Simulation summary

Compound & Symmetry & Functional & Cell volume per atom [A^3/atom] \\
\hline
Mg$_{8}$Ni$_{4}$C & Fd-3m & PBE & 16.1 \\